[BEEF-vdW] ordered Ge₁.₇₅Si₀.₂₅C [No. 156], neutral antisite Si on the Ge sublattice (site 5 of 7), 36-atom simulation cell: density of states within about 0.4 eV of the Fermi level = 0.191 states/eV per atom
[DFT-r2SCAN] TiFe6Sn6 [P6/mmm], neutral Sn vacancy (site 1 of 3), 39-atom cell (remark: not the ground state): density of states within about 0.4 eV of the Fermi level = 0.528 states/eV per atom, spin polarisation near the Fermi level = -22.73 %, net spin moment of the cell = 47.03 μB, largest spin moment on one atom = 2.740 μB
[WC] Al1 Ga1 Ni1 Ru1 [No. 47]: density of states within about 0.4 eV of the Fermi level = 0.333 states/eV per atom
[DFT-HSE06] HfNb5Mn4Ru2 [I4mm], close pair: density of states within about 0.4 eV of the Fermi level = 0.275 states/eV per atom
[DFT-HSE06] dizirconium silicide [No. 157], Ga incorporated on the Si sublattice (site 1 of 2), sublattice concentration 1/9: density of states within about 0.4 eV of the Fermi level = 0.558 states/eV per atom
[DFT-r2SCAN] Ca1 Cu4 Rh1 [No. 216], neutral vacant Ca site, 24-atom simulation cell: density of states within about 0.4 eV of the Fermi level = 0.411 states/eV per atom
[rSCAN] Hg3 Ta1 [No. 221]: density of states within about 0.4 eV of the Fermi level = 0.405 states/eV per atom
[HSEsol] In1 Ir2 Mg1 [No. 225], Cd incorporated on the Mg sublattice, sublattice concentration 1/8: density of states within about 0.4 eV of the Fermi level = 0.233 states/eV per atom
[DFT-HSE06] Al3 As1 Ga3 N5 [No. 156]: density of states within about 0.4 eV of the Fermi level = 0.082 states/eV per atom
[GFN1-xTB (tight binding)] C7 Mo2 Si5 [No. 160]: density of states within about 0.4 eV of the Fermi level = 0.291 states/eV per atom
[DFT-HSE06] Ga2 Rh3 V1 [No. 123], In incorporated on the Ga sublattice, sublattice concentration 1/8: density of states within about 0.4 eV of the Fermi level = 0.404 states/eV per atom
[PBEsol+SOC] NaCl-type mercury telluride: density of states within about 0.4 eV of the Fermi level = 0.540 states/eV per atom